Simulation summary

## hexagonal TiWSe2Te2 [P-6m2, no. 187], neutral F at an interstitial site (F(i)), 24-atom supercell
DFT (LDA) results
electronic density of states near the Fermi level (within about 0.4 eV): 0.486 states/eV per atom

## trigonal Si4Ge3C [P3m1, no. 156]
GFN1-xTB (tight binding) results
electronic density of states near the Fermi level (within about 0.4 eV): 0.069 states/eV per atom
excess enthalpy over a mechanical mixture of P63mc SiC and P63mc SiGe: 174.0 meV atom⁻¹

## NiAs-type CrTe [P63/mmc, no. 194]
DFT-PBEsol results
electronic density of states near the Fermi level (within about 0.4 eV): 0.665 states/eV per atom
spin polarization P close to the Fermi level: 35.96 %
maximum local spin moment: 3.302 Bohr magnetons
lab value: ordered moment = 2.45 μB (NiAs type, for Cr)

## orthorhombic WTi9Ge6 [Amm2, no. 38], Ge-site Sb (SbGe) (site 2 of 4), 1 of 12 replaced
DFT-r2SCAN results
electronic density of states near the Fermi level (within about 0.4 eV): 0.748 states/eV per atom

## cubic Ru [Fm-3m, no. 225], neutral single vacancy (VRu), 27-atom supercell
DFT-PBE results
electronic density of states near the Fermi level (within about 0.4 eV): 1.119 states/eV per atom

## trigonal ordered Sc0.5Al0.5HfZrN [P3m1, no. 156]
DFT-PBEsol results
electronic density of states near the Fermi level (within about 0.4 eV): 0.664 states/eV per atom
excess enthalpy over a mechanical mixture of P-6m2 ScHf4AlN2 and P-6m2 ScZr4AlN2: -1.373 meV atom⁻¹

## C15 Zn2Zr [Fd-3m, no. 227], Zr-site Ta (TaZr), 1 of 8 replaced
DFT-PBE results
remark: doubtful
electronic density of states near the Fermi level (within about 0.4 eV): 0.907 states/eV per atom

## orthorhombic NbTiO4 [Cmmm, no. 65], neutral O vacancy (VO) (next to 2 Nb and 1 Ti), 24-atom supercell
DFT (LDA) results
electronic density of states near the Fermi level (within about 0.4 eV): 0.392 states/eV per atom

## HfPd2 [I4/mmm], Pt substituting for Pd, 1 in 18
DFT-r2SCAN results
electronic density of states near the Fermi level (within about 0.4 eV): 0.497 states/eV per atom

## hexagonal MoNbSe4 [P-6m2, no. 187], Se-site Sb (SbSe) (next to 3 Mo), with 6.25% antimony
GFN1-xTB (tight binding) results
electronic density of states near the Fermi level (within about 0.4 eV): 0.658 states/eV per atom

## orthorhombic ReMoS2Te2 [Imm2, no. 44]
DFT-PBE results
electronic density of states near the Fermi level (within about 0.4 eV): 0.401 states/eV per atom

## tetragonal Ti2CuS4 [I41/amd, no. 141]
DFT (LDA) results
remark: doubtful
electronic density of states near the Fermi level (within about 0.4 eV): 0.476 states/eV per atom

## Al4B4P5N3 [Imm2]
PBE+D3(BJ) results
electronic density of states near the Fermi level (within about 0.4 eV): 0.109 states/eV per atom

## In3GaAs2Sb2 [Pm], Te substituting for As (5-fold site), 1 in 8
PBEsol+D3(BJ) results
electronic density of states near the Fermi level (within about 0.4 eV): 0.391 states/eV per atom

## orthorhombic Ga2NAs [Pmc21, no. 26]
DFT-PBE results
electronic density of states near the Fermi level (within about 0.4 eV): 0.056 states/eV per atom

## 1T-CrTe2
DFT (LDA) results
electronic density of states near the Fermi level (within about 0.4 eV): 0.525 states/eV per atom
spin polarization P close to the Fermi level: 47.80 %
maximum local spin moment: 3.063 Bohr magnetons

## Ge4Si3C [Pm], Sb substituting for Ge (site 2 of 4), 25% Sb
DFT-PBEsol results
electronic density of states near the Fermi level (within about 0.4 eV): 0.246 states/eV per atom

## Heusler MnCo2Si [Fm-3m, no. 225]
PW91 results
electronic density of states near the Fermi level (within about 0.4 eV): 0.406 states/eV per atom
maximum local spin moment: 2.916 Bohr magnetons
lab value: ordered moment = 3.6 μB (L21, for Mn)

## W3MoN4 [P3m1], neutral W vacancy (site 3 of 3), 32-atom cell
WC results
electronic density of states near the Fermi level (within about 0.4 eV): 0.602 states/eV per atom

## trigonal SnTaZrSe6 [P3m1, no. 156], neutral Se self-interstitial (Se(i)), 36-atom supercell
vdW-DF-cx results
electronic density of states near the Fermi level (within about 0.4 eV): 0.283 states/eV per atom

## tetragonal Al3CuCoIr [P4mm, no. 99], neutral Cu vacancy (VCu), 24-atom supercell
LAK results
electronic density of states near the Fermi level (within about 0.4 eV): 0.260 states/eV per atom
spin polarization P close to the Fermi level: -8.96 %
maximum local spin moment: 1.016 Bohr magnetons

## B2 AlIr, Al-site Sn (SnAl), 1 of 16 replaced
DFT-PBEsol results
remark: doubtful
electronic density of states near the Fermi level (within about 0.4 eV): 0.355 states/eV per atom

## trigonal ordered Ge0.5Si2Sn0.5C2 [P3m1, no. 156], C-site P (PC) (site 1 of 4), 1 of 12 replaced
DFT-PBEsol results
electronic density of states near the Fermi level (within about 0.4 eV): 0.168 states/eV per atom

## trigonal Pb2SnCGe2 [P3m1, no. 156], neutral Ge vacancy (VGe) (next to 4 Pb), 24-atom supercell
DFT-PBE results
electronic density of states near the Fermi level (within about 0.4 eV): 0.389 states/eV per atom

## monoclinic Co4Fe3MnP4 [Pm, no. 6]
DFT-PBE results
electronic density of states near the Fermi level (within about 0.4 eV): 0.624 states/eV per atom
spin polarization P close to the Fermi level: -43.13 %
maximum local spin moment: 2.462 Bohr magnetons

## tetragonal W2B [I4/mcm, no. 140], neutral N at an interstitial site (N(i)), 24-atom supercell
DFT-PBE results
electronic density of states near the Fermi level (within about 0.4 eV): 0.515 states/eV per atom

## trigonal NbHfS4 [P-3m1, no. 164], Nb-site vanadium, 1 of 4 replaced
DFT (LDA) results
electronic density of states near the Fermi level (within about 0.4 eV): 0.360 states/eV per atom
spin polarization P close to the Fermi level: 11.43 %
total spin magnetic moment of the cell: 1.406 Bohr magnetons
maximum local spin moment: 1.079 Bohr magnetons

## tetragonal TlCu2Te2 [I4/mmm, no. 139]
SCAN results
electronic density of states near the Fermi level (within about 0.4 eV): 0.330 states/eV per atom

## trigonal Ti3WSe5Te3 [P3m1, no. 156]
optB88-vdW results
electronic density of states near the Fermi level (within about 0.4 eV): 0.570 states/eV per atom

## tetragonal Y6GaB2Pb [P4/mmm, no. 123]
DFT-PBE results
electronic density of states near the Fermi level (within about 0.4 eV): 0.574 states/eV per atom

## orthorhombic NiCoB [Ima2, no. 46]
DFT-PBEsol results
electronic density of states near the Fermi level (within about 0.4 eV): 1.106 states/eV per atom
spin polarization P close to the Fermi level: -15.76 %
maximum local spin moment: 0.273 Bohr magnetons

## CaF2-type NiSi2, neutral Ni vacancy (VNi), 24-atom supercell
SCAN results
electronic density of states near the Fermi level (within about 0.4 eV): 0.258 states/eV per atom